{"compound": "CaLa3Pd8", "space_group": "R3m", "method": "r2SCAN", "states at the Fermi level per eV per atom of its element (Ca 3d)": 0.18, "states at the Fermi level per eV per atom of its element (La 5d)": 0.52, "states at the Fermi level per eV per atom of its element (La 4f)": 0.055, "states at the Fermi level per eV per atom of its element (Pd 4d)": 0.19}
{"compound": "CoSc4Zn3", "space_group": "P4/mmm", "method": "r2SCAN", "states at the Fermi level per eV per atom of its element (Sc 3d)": 0.84, "states at the Fermi level per eV per atom of its element (Co 3d)": 0.17, "states at the Fermi level per eV per atom of its element (Zn 3d)": 0.018}
{"compound": "ordered ZnGa1.5Al0.5", "space_group": "Cmmm", "method": "r2SCAN", "states at the Fermi level per eV per atom of its element (Zn 3d)": 0.013, "states at the Fermi level per eV per atom of its element (Ga 4s)": 0.14, "states at the Fermi level per eV per atom of its element (Ga 4p)": 0.29, "states at the Fermi level per eV per atom of its element (Al 3p)": 0.38}
{"compound": "Al6Cu5Mn", "space_group": "Immm", "method": "r2SCAN", "states at the Fermi level per eV per atom of its element (Mn 3d)": 0.70, "states at the Fermi level per eV per atom of its element (Cu 3d)": 0.047, "states at the Fermi level per eV per atom of its element (Al 3p)": 0.16}